## Ta4Li2O11 (space group No. 167)
BSE on r2SCAN results
linear dichroism of the O K edge: 1.14 Mb
depth of the O K edge's first peak under the conduction band by the Bethe-Salpeter equation: 0.9 eV